Simulation summary

Formula  System  Functional  Remark  Result
one H substituting for O in amorphous In-Sn-Zn oxide (In:Sn:Zn = 4:1:1)  Fermi level at E_c, μ referenced to ½E[O₂] and ½E[H₂]  HSE06  a learned potential made the glass; not checked against measurements; some of its traps are shallow in r2SCAN, and may ionise in a larger cell; at some sites another trap is over 1 eV lower  σ(E_f) over sites, q = -1 0.69 eV
an O vacancy holding one H in amorphous In-Nb oxide (In:Nb = 5:1)  Fermi level at the conduction band minimum, against ½O2 and ½H2  HSE06 (relaxed in HSE06)  a learned potential made the glass; not checked against measurements; single trapped electrons weren't searched, and may be lower in hybrids  σ(E_f) over sites, q = +1 0.20 eV
vacant O site in amorphous In–Si oxide (In:Si = 14:1)  electron chemical potential at the CBM, ½O₂ as the reservoir  HISS  a learned potential made the glass; not checked against measurements  σ(E_f) over sites, q = +2 0.76 eV
Cl interstitial defect in amorphous Ga₂O₃  electron chemical potential at the CBM, ½Cl₂ as the reservoir  HSE06  a learned potential made the glass; not checked against measurements  σ(E_f) over sites, q = -1 0.36 eV